Calculated properties

With PBEsol on r2SCAN geometries, we obtain for one impact of a neutral 25 eV Ar atom on restructured form of amorphous SiO₂ with OH (perpendicular impact, aimed 1.06 Å laterally from an O atom 2.2 Å beneath the top and 1.50 Å from a Si atom 2.4 Å beneath the top, 0 K slab, at the instant of greatest force on the projectile) (remark: not checked against measurements; one trajectory, not a mean; a learned potential made the glass) a potential energy (relative to the slab at rest and the projectile far away) of 7.13 eV.
With r2SCAN on r2SCAN+rVV10 geometries, we obtain for a surface Si atom (bonded to 3 Si, and to Cl of the adsorbate; 2.7 Å below the adsorbate-free surface's top heavy atom) beside reacted ClF3 (split into Cl (on Si), 2 × F (on Si) and Cl2FSi (with Cl2Si from the slab, with no bond to the surface)) on (111) face of silicon whose topmost atoms each carry a single chlorine atom (θ = 0.87 nm⁻²) (remark: other products may be lower) a Bader charge of Si (ground state) of 0.42 e and a Bader charge of Si (with the core hole, counting its charge) of -0.63 e.
Calculations on K-for-Ta substitution in amorphous Ta₃₉Al₁₄N₄₇ (mean across local environments, one per site) with r²SCAN (remark: not checked against measurements; a learned potential made the glass; some hops don't start from their lowest state; some hops differ from the host atom's; only 2 sites gave a value; sites were chosen for an easy hop of the host's atom) yield a binding energy to a neighbouring Ta vacancy (positive if they attract) of -0.19 eV.
Calculations on the band of the antisymmetric C-H stretch of CH3 bonded to C (one mode per cell) at the reacting site before the step Et* → CH2=CH2* + H* (earlier: Et is adsorbed alone) on adsorbate-free Mo(110) (cell covering 1.1 square nanometres) with r2SCAN+rVV10 (remark: such values missed their lab check in r2SCAN+rVV10) yield a harmonic wavenumber of 3116 cm-1, an anharmonic wavenumber (Morse estimate) of 2985 cm-1 and a harmonic wavenumber with D in place of H of 2314 cm-1.